Computed values

At the transition-state theory on rev-vdW-DF2//r2SCAN+rVV10 (no better than guessing on published processes) level, the initial uptake of (ethylcyclopentadienyl)(pyrrolyl)ruthenium after the inhibitor acetic acid (100 Pa; a full layer wherever it stays) on bare Ru(0001) surface versus a methylated amorphous SiO$_{2}$ surface used to model SiOCH, with 2.8 Si-CH$_{3}$ and 1.4 OH per nm² (precursor supplied at 10 Pa) (remark: this method missed its lab check on sticking probabilities; first steps on ideal surfaces, not a film's selectivity; one patch of a glass that a learned potential made; the slab may have a lower form; this approach missed its lab check on selectivity; uptake on Ru(0001) is rough; uptake on SiOCH may be too low) shows a log10 of the Ru(0001)/SiOCH uptake rate ratio at 150 °C of -55.0, a log10 of the Ru(0001)/SiOCH uptake rate ratio at 250 °C of -45.4 and a log10 of the Ru(0001)/SiOCH uptake rate ratio at 350 °C of -38.8.